According to HSE06, ordered Zn$_{0.25}$Cd$_{0.75}$Te (space group Pm$\bar{3}$m) has a cell volume per atom of 27.1 Å3/atom.
At the PBEsol level, Ni3Au2AgBi2 (space group Amm2) (on the lattice of Ni3Au2AgSn2) shows a mean density of states in a window of roughly ±0.2 eV centred on E$_{F}$ of 0.509 states/eV per atom.
At the vdW-DF level, Au$_{3}$Ge (space group Pmmn) (remark: doubtful: it includes the strain energy of another functional's geometry) shows a formation energy from the elements of 0.13 eV/atom.
At the PBEsol level, L21-AlNi$_{2}$Ti (-1.6% biaxial strain in the (001) plane) shows a cell volume per atom of 12.2 Å3/atom.
At the r²SCAN level, Al$_{4}$GaInP$_{2}$As$_{4}$ (space group C2/m) shows a cell volume per atom of 18.4 Å3/atom.
According to WC, MnAu2 (space group I4/mmm) has a mean density of states in a window of roughly ±0.2 eV centred on E$_{F}$ of 0.316 states/eV per atom, a ⟨v$_{F}$⟩ of 8.045 10⁵ m/s, a spin polarisation in the vicinity of the Fermi level of 0.09 % and a maximum local spin moment of 3.744 μB. In experiments on MnAu2 (I4/mmm), the ordered moment is 3.04 μB (tetragonal, for Mn, 290 K).
According to PBEsol, Hg2BeSeTe2 (space group P3m1) (remark: doubtful: the cell is unstable against strain in DFT) has a second-order elastic constant C$_{44}$ of 15.01 GPa, a Poisson's ratio ν$_{H}$ in the Hill approximation of 0.404, a longitudinal wave speed c$_{L}$ in a polycrystal of 2.864 km s⁻¹, a v$_{t}$ (polycrystal) of 1.150 km s⁻¹ and a Debye temperature from elastic wave velocities of 126.8 K.
At the PBEsol level, Pt$_{2}$NiCo (space group Pmm2) shows a crystal density of 16.37 g/cc, an average distance from each atom to its closest neighbor of 2.612 Å, a lattice parameter along the a axis of 2.666 Å, a b-axis lattice constant of 3.622 Å and a lattice parameter c of 16.01 Å.
At the r²SCAN level, PtCu$_{3}$Ag$_{3}$ (space group Cmcm) shows a mean density of states in a window of roughly ±0.4 eV centred on E$_{F}$ of 0.283 states/eV per atom.
At the PBEsol level, SnNi$_{2}$Co$_{2}$U (space group Imm2) shows a lattice parameter along the a axis of 4.797 Å, a b-axis lattice constant of 4.950 Å, a lattice parameter c of 6.898 Å, a crystal density of 12.00 g/cc and an average distance from each atom to its closest neighbor of 2.544 Å.
At the PBEsol level, PbFe (space group P6/mmm) (spins up-up-down) shows a magnetic moment of 0.29 μB per atom.
According to PET-OMat-S (machine-learned potential), Cu$_{6}$MnTa (space group P4/mmm) (remark: doubtful: the cell is unstable against strain in DFT) has a second-order elastic constant C$_{11}$ of 132.4 GPa, a second-order elastic constant C$_{12}$ of 142.7 GPa, a second-order elastic constant C$_{13}$ of 109.6 GPa, a second-order elastic constant C$_{33}$ of 186.4 GPa and a second-order elastic constant C$_{44}$ of 79.07 GPa.
According to MACE-MPA-0 (machine-learned potential), SnU (space group I4$_{1}$/amd) has a lowest ω$_{opt}$(Γ) (< 0 if imaginary) of -36.78 cm-1.
According to rVV10, C$_{6}$H$_{12}$Se$_{2}$ (space group P$\bar{1}$) has a calculated smallest valence-to-conduction band gap at the same k-point of 1.730 eV.
At the r²SCAN level, GaCo$_{3}$Ti$_{2}$ (space group R$\bar{3}$m) (on the lattice of Sc2Co3Ga) shows a mean density of states in a window of roughly ±0.2 eV centred on E$_{F}$ of 0.949 states/eV per atom.
At the HSE06+D3 level, C7H5As (space group Pc) shows a calculated E$_{gap}$ of 3.25 eV.
According to mBEEF, Ga$_{3}$PtY$_{4}$ (space group Imm2) has a mean density of states in a window of roughly ±0.2 eV centred on E$_{F}$ of 0.644 states/eV per atom.
According to optB88-vdW, Ti5Ru3 (space group P4/mmm) (remark: doubtful: it includes the strain energy of another functional's geometry) has a formation energy from the elements of -0.60 eV/atom.
According to PBEsol, AlCuTe$_{2}$ (space group P4$_{2}$/m) has a second-order elastic constant C$_{13}$ of 1.73 GPa, a second-order elastic constant C$_{33}$ of 28.19 GPa, a second-order elastic constant C$_{44}$ of 1.05 GPa and a Poisson's ratio ν$_{H}$ in the Hill approximation of 0.323.
According to r²SCAN, FeRh2Al3 (space group P4/mmm) has a Hill shear modulus of 130.7 GPa, an E$_{Hill}$ of 325.0 GPa, a second-order elastic constant C$_{11}$ of 377.4 GPa, a second-order elastic constant C$_{12}$ of 122.0 GPa, a second-order elastic constant C$_{13}$ of 130.5 GPa and a second-order elastic constant C$_{33}$ of 377.9 GPa.
At the PBEsol+DMFT level, Rh$_{2}$MgS$_{4}$ (space group Fd$\bar{3}$m) (on the lattice of MnRh2S4) shows a maximum long-time d-shell magnetic moment in the paramagnetic phase of 0.000 μB and a largest equal-time local magnetic moment of any d shell of 1.153 μB.
At the PBEsol level, Cu$_{2}$AgCo$_{3}$ (space group P3m1) shows a formation energy from the elements of 0.22 eV/atom.
According to SevenNet-0 (machine-learned potential), ordered Ti$_{2}$In$_{0.5}$Ga$_{0.5}$ (space group C2/m) (remark: doubtful: it relaxed to a cell whose proportions differ from the given one's by over 8%) has a compression modulus of 103 GPa.
According to DD-RSH-CAM, MoSe2 (space group P-6m2) has a photon energy at which the absorption coefficient reaches 10 μm⁻¹ of 2.130 eV, a reflectance at 589 nm of 38.73 %, a refractive index at a wavelength of 589 nm of 4.253, a 589 nm extinction coefficient of 0.414, a refractive index at a wavelength of 193 nm of 1.831 and a 193 nm extinction coefficient of 2.426. Experiment gives MoSe2 (2H, P63/mmc) a refractive index of 3.26 (at 400 nm, Kramers-Kronig reflectivity).
According to MACE-MPA-0 (machine-learned potential), In$_{2}$CoIr (space group P4/mmm) has a second-order elastic constant C$_{44}$ of 81.78 GPa, a Poisson's ratio ν$_{H}$ in the Hill approximation of 0.344, a longitudinal wave speed c$_{L}$ in a polycrystal of 4.166 km s⁻¹, a v$_{t}$ (polycrystal) of 2.033 km s⁻¹ and a Debye temperature from elastic wave velocities of 268.8 K.
At the PET-OMat-S+D3(BJ) (machine-learned potential) level, ScAgTeS (space group I2$_{1}$2$_{1}$2$_{1}$) (remark: without LO-TO splitting) shows a top zone-centre optical mode of 344 cm-1.
At the MACE-MPA-0 (machine-learned potential) level, La2RhCd4Ge2 (space group I4/mmm) shows a lowest ω$_{opt}$(Γ) (< 0 if imaginary) of 42.96 cm-1.
At the HSE06 level, ZnAg$_{2}$BaSb (space group Imm2) shows a mean density of states in a window of roughly ±0.2 eV centred on E$_{F}$ of 0.259 states/eV per atom.
According to r²SCAN, CmSe$_{2}$ (space group Fm$\bar{3}$m) has a magnetic moment of 2.06 μB per atom.
According to LDA, Tl$_{3}$Pu (space group Pm$\bar{3}$m) (+3% biaxial strain in the (111) plane) has a cell volume per atom of 25.7 Å3/atom.
At the SCC-DFTB+LJ (tight binding) level, C7H9N (space group Fdd2) (at 2 GPa) shows a calculated smallest valence-to-conduction band gap at the same k-point of 4.295 eV.
At the MACE-MPA-0 (machine-learned potential) level, LiTi2PbO6 (space group C2/c) shows a formation energy from the elements of -2.52 eV/atom.